When gaseous NbCl4(NHtBu)⁺ (doublet, cation of: (tert-butylamido)tetrachloroniobium) is calculated with ωB97X-D3(BJ) (remark: the ion is at best metastable), the maximum Hirshfeld spin population ρ$_{s}$(Cl) is 0.07 and the Hirshfeld spin population on the t-BuNH ligand is 0.89.